{"compound": "CoCp(CO)2 adsorbed on β-Si3N4(0001) with 6.0 OH and 6.0 NH per nm²", "system": "coverage 0.67 per nm², intact", "method": "r²SCAN+rVV10", "remark": "the surface is metastable, as it has a lower form", "shortest adsorbate-surface Co(ads)···H(surf) contact (non-bonded) [angstrom]": 2.46, "largest Δr(Co–C) upon adsorption [angstrom]": 0.031, "maximum adsorption-induced C–C bond length change [angstrom]": 0.015}